Computed values

* V_O + H near the interface of a-SiO2 on a-InGaZnO4 (model 2), 3.2 Å into the amorphous InGaZnO4 from interface 1: r2SCAN meta-GGA (remark: one site in one model; the passivant doesn't stay bonded at the defect; includes a wider rearrangement of the stack; an unsure charge correction; not checked against measurements) binding energy versus interstitial H 5.0 Å into amorphous InGaZnO4, positive if bound, n-type limit with EF at the a-InGaZnO4 CBM 1.46 eV